Compound  Symmetry  System  Theory  Result
Cu$_3$Pd$_7$  No. 5  -  PET-OMat-S (machine-learned potential)  E$_f$ -0.05 eV per atom
Mg3Zn5O8  Cm  -  rigid-ion Morse (force field)  average volume per atom 12.3 Å3/atom
C$_3$Nb$_2$Ta  No. 71  (001) biaxial strain, ε = +2%  LDA  lowest zone-center optical phonon frequency (negative if imaginary) 136.1 1/cm
Mo5B2Si  I4/mcm  +2.4% biaxial strain in the (001) plane, other dimensions held  r2SCAN+SOC  mean density of states in a window of roughly ±0.4 eV centred on E$_F$ 0.624 states/eV per atom
HfV  P-6m2  at 5 GPa  PBEsol  mean density of states in a window of roughly ±0.2 eV centred on E$_F$ 1.410 states/eV per atom; Fermi-surface average of v$_F$ 2.404 10⁵ m/s; DOS spin polarization near E$_F$ 38.26 %; maximum local spin moment 0.842 μB
Hf$_3$O$_8$Sn  No. 38  uniaxial strain ε = +1.5% along [001]  PBE  average volume per atom 11.6 Å3/atom
Si$_3$Sn  No. 42  uniaxial strain ε = +3% along [001]  LDA  average volume per atom 24.0 Å3/atom
Ga$_4$Li$_{12}$O$_{11}$S  No. 38  -  r2SCAN+rVV10  average volume per atom 10.6 Å3/atom